DFT results

Calculations on ferroelectric orthorhombic zirconia with HSE06@PBE yield a calculated bandgap of 5.83 eV. As measured, ZrO2 (phase not stated) has a band gap of 5.8 eV (indirect).
With PBE, we obtain for Cu2Sb-type diiron arsenide(100) surface (t_film = 5.5 Å) a net magnetic moment μ of 1.62 Bohr magnetons per atom.